{"compound": "Co1 Ru1 Si3 V1", "space_group": "No. 160", "system": "neutral vanadium self-interstitial, 24-atom cell", "method": "r²SCAN", "largest shift of a host atom [Å]": 2.045}
{"compound": "As4 In5 N1", "space_group": "No. 82", "system": "As_i^{0}, 30-atom cell", "method": "r²SCAN", "largest shift of a host atom [Å]": 1.075}